Calculated properties

Within PBEsol at r2SCAN's lattice, the fluorine-gold pair (F_i–Au_Si) in Si-I (charge +2, Cs but nearly C3v symmetry, local vibrational mode: the only one, mainly a stretch of Si-F) is found to have a harmonic frequency calculated in the 64-atom host supercell with one k-point of 773 cm-1. Within transition-state theory on optB88-vdW//r2SCAN+rVV10, the reaction [C2H3O2]* + MoO2Cl2 → Cl* + [C2H3O2]MoO2Cl* at a full inhibitor layer of acetic acid (bound by AcOH → C2H3O2* + ½ H2; 7.4 per nm²) on clean tungsten (110) surface (1.48 nm² surface unit cell, gas-phase pressure of 10 Pa) (remark: not checked against measurements; an unconfirmed saddle; the adsorbed precursor is ionized, so this holds only at about one per cell; with estimated vibrations) is found to have a log10 of the surface reaction rate constant relative to the adsorbed state, k in s⁻¹, T = 400 °C of -4.7. vacancy-compensated Y-doped Pca2₁ Hf0.5Zr0.5O2, Y on 6.25% of cation sites and vacancies on 1.56% of O sites ((111) film under 0% biaxial strain, one quasirandom Hf15Zr15Y2O63 supercell, lowest of the unconstrained polarization-reversal paths found, 32 f.u. reversed) was studied in LDA (remark: not checked against measurements), where its ferroelectric switching energy barrier equals 36.2 meV per formula unit. gaseous RuBr2(CO)3 (name: dibromotricarbonylruthenium) was studied in ωB97M-V without VV10//ωB97X-D3(BJ), where its permanent dipole moment (PDM) equals 4.94 D. Within r²SCAN, Cu (Fm-3m, No. 225) (stretched equally in all directions within (110), thickness unconstrained) is found to have a dilatation (V − V0)/V0 at ε_biaxial = 0.8% of 1.0 %, a dilatation (V − V0)/V0 at ε_biaxial = 2% of 2.5 %, a dilatation (V − V0)/V0 at ε_biaxial = 4% of 5.3 % and a dilatation (V − V0)/V0 at ε_biaxial = 6% of 8.4 %. the Cl–I pair (neutral atoms, isolated) (lowest state found, referenced to the free atoms) was studied in scalar-relativistic ωB97M-V (remark: not checked against measurements), where its interaction energy at a separation of 0.6 Å equals 960.4 eV, its interaction energy at a separation of 0.7 Å equals 577.0 eV, its interaction energy at a separation of 0.8 Å equals 365.0 eV, its interaction energy at a separation of 0.9 Å equals 242.9 eV, its interaction energy at a separation of 1 Å equals 164.5 eV and its interaction energy at a separation of 1.1 Å equals 112.2 eV. The etch reaction AlF3(s) + H2(g) → AlHF2(g) + HF(g) of AlF3(s) (R-3c) was studied in HSE06-D3(BJ)//r2SCAN+rVV10 (remark: only r2SCAN+rVV10 has a lab check's verdict), where its total reaction energy per atom removed equals 4.58 eV. Within ωB97M-V/C-PCM//B3LYP-D4, the aqueous cleavage of the Sn-O bond of Sn(OH)3-OSn(OH)2CH3 (a cluster model of a tin-oxo resist) by HF with H3O⁺ (3 extra explicit H2O, [preassociated etchant] = 1 M, via initial coordination of the entering group to the metal) (remark: this method missed its lab check; includes the metal's uptake of water; the metal may hold too few waters; forms with a further bridge, which can be much lower, were left out) is found to have a product-complex free energy at 25 °C, referenced to the free reactants of -84.3 kJ/mol. The hydrogen-lithium pair (H_i–Li_Zn) in InGaZnO4 (P2/m, No. 10) (Ga and Zn ordered in rows, charge 0, C1 symmetry, atom: the defect's H, with 1 O and 1 Li as neighbours) was studied in r²SCAN, where its O–H–Li bond angle equals 89 deg, its H···A distance (A = nearest acceptor faced by O–H, here O) equals 1.68 Å, its O···O separation in the O–H···O contact with the nearest acceptor that the bond faces equals 2.66 Å and its O-H···O angle to the nearest acceptor that the O-H bond points toward equals 166 deg. Sc-doped wurtzite AlN with Sc on 50% of cation sites ((0001) film under -1% biaxial strain, one quasirandom Al24Sc24N48 supercell, lowest of the unconstrained polarization-reversal paths found, 48 f.u. reversed) was studied in r²SCAN (remark: not checked against measurements), where its ferroelectric switching energy barrier equals 51.9 meV per formula unit. Within rev-vdW-DF2 on r2SCAN+rVV10 geometries, one H2 molecule in a-SiN:H with 20 at.% H (Si44N62H26 model) (in the ring of 6 Si and 6 N atoms forming one cell's bottleneck, centred 1.23 Å from the nearest atom of the undisturbed network, closest approach 1.65 Å (H to H)) (remark: not checked against measurements; the glass is a bond-switching model) is found to have a permeation energy barrier ΔE_perm (top of the easiest pathway through the glass, with the free gas as zero) of 1.58 eV and a bottleneck energy of the easiest diffusion path through the glass, relative to the most stable site of 1.76 eV. Within ωB97M-V//ωB97X-D3(BJ), gaseous Zr(OMe)3(NH3) (name: amminetrimethoxozirconium) (remark: not checked against measurements) is found to have an adiabatic ionisation energy of 4.29 eV. Within r2SCAN+rVV10//rev-vdW-DF2, the reaction step from IrCl₃* and AlH₂* to AlH₂Cl* and IrCl₂* on the Ir(111) facet (remark: this method puts whole depositions too far uphill; a bond is so stretched that an adsorbate may be little more than its pieces) is found to have a ΔE_rxn (species adsorbed separately) of -1.48 eV. Within harmonic transition-state theory on RPBE//rev-vdW-DF2, the reaction B2* → 2 B* on Ni-terminated δ-Ni2Si(100) (axes b < a < c) (remark: the saddle has no imaginary mode on a rigid slab; the surface itself rearranges) is found to have a base-10 logarithm of the forward reaction rate constant in s⁻¹ at 200 °C of 11.1, a base-10 logarithm of the forward reaction rate constant in s⁻¹ at 300 °C of 11.4 and a base-10 logarithm of the forward reaction rate constant in s⁻¹ at 400 °C of 11.7. A magnesium atom occupying a carbon lattice site in β-SiC was studied in HSE06 (remark: this charge state isn't settled), where its shortest Mg–C bond length, q = 0 equals 2.11 Å and its magnitude of the Mg displacement from its lattice site for defect charge 0 equals 1.33 Å. wurtzite Al0.67Sc0.33N with 12.5% Ca on the cation sublattice compensated by V_N on 4.17% of N sites (single-domain, fully relaxed Al26Sc16Ca6N46 supercell, one special quasi-random structure) was studied in r²SCAN (remark: the same calculation in r2SCAN+rVV10 missed its lab check; linear only in small strains), where its 33 component of the piezoelectric strain tensor d equals 41.1 pm/V, its 31 component of the piezoelectric strain tensor d equals -14.6 pm/V, its 15 component of the piezoelectric strain tensor d equals -2.9 pm/V and its effective piezoelectric coefficient d33,f of a clamped film along c equals 19.19 pm/V. Within HSE06 ΔSCF on r2SCAN+rVV10 geometries, a C atom (in C10H10ClHf; bonded to H, 2 C and Hf; one of 10 alike) of the adsorbed product of the step O-H* + HfCp2Cl2 → O-Hf(C5H5)2Cl* + HCl on α-cristobalite SiO2 (101) with silanol number αOH = 4.9 nm⁻² (single silanols) (θ = 0.61 nm⁻²) (remark: not checked against measurements; the product may have lower forms) is found to have a core-level C 1s binding-energy shift (relative to C bonded to H, 2 C and Hf in gaseous HfCp2Cl2) of 0.00 eV. Within PBE0-D3(BJ) on r2SCAN+rVV10 geometries, the reaction Si-C + NH3 → Si-NH2 + H-C of one molecule with one Si-C bond in a-SiBCN containing 8 at.% H (Si28B24N54C8H10 cell) (one representative site, d(Si–C) = 1.81 Å, attacked Si bound to 2 N + 2 C, leaving C to 2 B + 2 Si, ∠Si–C–X = 81°, 104°, 132°) (remark: the glass is a bond-switching model; this glass's gap and easiest reactions may be those of defects; the attacked bond doesn't fully break) is found to have a calculated supercell bandgap at the Γ point in the transition state of 4.05 eV and a calculated Eg (supercell, Γ, product state) of 4.18 eV. A C atom (bonded to 3 H and Al; one of 3 alike) of intact adsorbed AlMe3 on OH-terminated amorphous Al2O3 (7.2 OH nm⁻²) (θ = 0.90 nm⁻²) was studied in r2SCAN ΔSCF on r2SCAN+rVV10 geometries (remark: not checked against measurements; one small patch, and a learned potential made the glass; the surface is metastable, as it has a lower form; at best metastable, as a reacted form is lower; a bond of the surface opens), where its C 1s CLS (reference: C bonded to 3 H and Al in TMAl gas) equals -1.58 eV, its C 1s XPS binding energy shift due to initial-state effects, relative to C attached to 3 H and Al in trimethylaluminum (TMA) vapor equals -0.76 eV and its final-state (screening) part of the C 1s shift (relative to C bonded to 3 H and Al in gaseous AlMe3) equals -0.82 eV. Within rev-vdW-DF2//r2SCAN+rVV10, the reaction Ru(tmm)(CO)3 → Ru(tmm)(CO)2* + CO (Ru(tmm)(CO)3 = tricarbonyl(trimethylenemethane)ruthenium) at a full inhibitor layer of acetic acid (bound by AcOH + OH* → C2H3O2* + H2O; 3.4 per nm²) on amorphous WO3 with 4.1 OH per nm² (a model of tungsten's native oxide) (1.46 nm² cell) (remark: not checked against measurements; one patch of a glass that a learned potential made) is found to have an energy of the adsorbed products relative to the separated reactants of 0.70 eV and a ΔE_rxn (separated reactants → separated products) of 0.95 eV. Mn substituting for Al at the Σ5 (210)[001] symmetric tilt grain boundary in L1_2-Al3Sc (solute coverage of one atom per 1.12 nm²) was studied in r²SCAN (remark: not checked against measurements), where its ΔE_seg for the lowest-energy segregation site, bulk Al3Sc substitutional reference (negative = attractive) equals -0.58 eV. polar orthorhombic (Pca21) ZrO2 with Ti on 6.25% of the cation sites ((111) layer strained biaxially by -1%, random alloy modelled by a single Zr30Ti2O64 SQS, no domain walls, long axis as 1 and polarization direction as 3, fluorite taken as the nonpolar reference) was studied in PBEsol (remark: not checked against measurements), where its d33,f along the film normal equals -2.22 pm/V. the gas-phase dissociation CHFClI → CHFCl + I was studied in r2SCAN-D4//ωB97X-D3(BJ) (remark: not checked against measurements), where its bond cleavage energy at 0 K equals 1.93 eV. Within rev-vdW-DF2, the surface reaction SiHCl2_ads → SiCl2_ads + H_ads on single-crystal Ru(0001) (remark: this method missed its lab check) is found to have an activation energy (Ea) relative to the adsorbed reactant state of 0.00 eV. Within r2SCAN+rVV10//PBE0-D3(BJ), the gas-phase reaction Cu(hfac)(cod) → Cu(cod) + hfac (cod: 1,5-cyclooctadiene, hfac: hexafluoroacetylacetonate) (remark: not checked against measurements) is found to have a heat of reaction, ΔH, at 298 K of 512.9 kJ/mol. Within r2SCAN+rVV10, vacancy-compensated Ca-doped Pca2₁ Hf0.5Zr0.5O2, Ca on 3.12% of cation sites and vacancies on 1.56% of O sites ((001) film, +1% biaxial strain, Zr16Hf15CaO63 SQS cell, homogeneous polarization switching with polar and spacer layers interchanged) is found to have an anion switching displacement relative to the cations (mean) of 0.521 Å and a path-averaged effective charge of an anion of -1.92 e. Within ωB97M-V//ωB97X-D3(BJ), the gas-phase dissociation GeH3(OMe)⁻ → GeH2(OMe) + H⁻ (remark: not checked against measurements; the ion is at best metastable) is found to have an energy of dissociation at 0 K of 2.04 eV. the transition state of the gas-phase reaction Hf(MeCp)2(CH3)2 + SiH3OH → Hf(OSiH3)(MeCp)(CH3)2 + MeCpH (singlet path; second reactant: a molecular model of a lone silanol, in its smallest model; surface modeled: silica; MeCpH: 1-methylcyclopentadiene) was studied in ωB97X-D3(BJ), where its length of the forming H–C bond equals 1.38 Å and its Mayer bond order of the forming H-C bond equals 0.49. a T-phase (P42/nmc) ZrO2 (001) film with 4 layers of metal ions and vacuum on both sides (hkl for a 3.6 × 3.6 × 5.2 Å cell, adsorbate-free, in-plane cell optimized, areas quoted as cleaved) was studied in r2SCAN+rVV10 (remark: not checked against measurements; the film left that phase as it relaxed, and what it became depends on the search), where its effective CN in cation plane 1, numbered from the surface inward and averaged over both faces equals 5.1 and its effective CN in cation plane 2, numbered from the surface inward and averaged over both faces equals 6.1. Within harmonic transition-state theory on r2SCAN+rVV10//rev-vdW-DF2, the CH2OH* → HCHO* + H* step on the Si-terminated RhSi(011) slab (MnP prototype, axes b < a < c) (remark: the same calculation in rev-vdW-DF2 missed its lab check on barriers) is found to have a base-10 logarithm of the forward reaction rate constant in s⁻¹ at 200 °C of 5.6, a base-10 logarithm of the forward reaction rate constant in s⁻¹ at 300 °C of 6.7, a base-10 logarithm of the forward reaction rate constant in s⁻¹ at 400 °C of 7.4 and a log10 kb (s⁻¹ per site, unit coverages) at 300 °C of 2.2. Within rev-vdW-DF2, BN adspecies on the Si termination of NiSi2(111) (remark: this method missed its lab check) is found to have a formation energy referenced to gas-phase BH3, NH3 and H2 of -0.09 eV. Within ωB97X-D3(BJ), gaseous ZrCl4(py)⁻ (doublet, anion of: tetrachloro(pyridine)zirconium) is found to have a maximum Cl–Zr–N valence angle of 116 deg.